Calculated properties

Within r²SCAN, MgZr3P4 (P2/c) is found to have a number of 4d electrons per zirconium atom in filled states of 3.0, a number of 3p electrons per phosphorus atom in filled states of 4.1 and a band center ε_3p − EF of occupied P states of -3.57 eV.
Within r²SCAN, La₂ScRhPd₂Sn₃ (Amm2, orthorhombic) is found to have a second-order elastic constant C11 of 131 GPa, a second-order elastic constant C12 of 79.9 GPa, a second-order elastic constant C13 of 80.5 GPa, a second-order elastic constant C22 of 148 GPa, a second-order elastic constant C23 of 60.5 GPa and a second-order elastic constant C33 of 147 GPa.
Within r²SCAN, copper rhodium selenide (CuRhSe₂) (R-3m, rhombohedral) is found to have an average net Bader charge per Cu atom of 0.33 e, an average net Bader charge per Rh atom of 0.38 e and an average net Bader charge per Se atom of -0.35 e.
Within HSE06, barium iron ruthenium oxide (Ba₂FeRuO₆) (Fm-3m, cubic) is found to have a calculated band-gap energy of 2.31 eV.
the Mg-Ti-Pt compound Mg₂TiPt₉ (P4/mmm, tetragonal) was studied in r²SCAN, where its Vzz at the Mg nucleus equals 0.13 ×10²¹ V/m², its quadrupole asymmetry parameter for magnesium equals 0.00, its size of the Mg NMR quadrupolar coupling CQ equals 0.646 MHz, its max. NQR freq. (Mg) equals 0.194 MHz, its Vzz at the Ti nucleus equals -0.35 ×10²¹ V/m² and its quadrupole asymmetry parameter for titanium equals 0.00.
Within r²SCAN, the Mg-In-Ga-Sn compound MgInGaSn (F-43m, cubic) is found to have an average net Bader charge per Mg atom of 1.42 e, an average net Bader charge per In atom of -0.44 e, an average net Bader charge per Ga atom of -0.12 e and an average net Bader charge per Sn atom of -0.85 e.
lithium samarium dysprosium sulfide (Li₃SmDy₂S₆) (C2/m, monoclinic) was studied in r²SCAN, where its formation energy from the elements equals -2.11 eV/atom.
Within r2SCAN+rVV10, potassium chromium vanadium telluride (K₃Cr₂VTe₆) (C2/m, monoclinic) is found to have a Cr 3d PDOS at EF (states/eV/Cr atom) of 0.069, a V 3d PDOS at EF (states/eV/V atom) of 1.46, a Te 5s PDOS at EF (states/eV/Te atom) of 0.003 and a Te 5p PDOS at EF (states/eV/Te atom) of 0.15.